Calculated properties

Compound  Method  Molybdenum-nitrogen distance in the activated complex (bond being broken) [Å]  ν$_{imag}$ of the transition state (magnitude, slab frozen) [cm^-1]  q$_{ads}$(TS), net Bader charge [e]  ΔE$_{ZPE}$‡ for the forward reaction [eV]
Mo(NH$_3$)(PF$_3$)$_3$* → Mo(PF$_3$)$_3$* + NH$_3$* on the Mo/N-terminated β-Mo$_2$N(001) surface  rev-vdW-DF2  2.44  139  -0.83  -0.03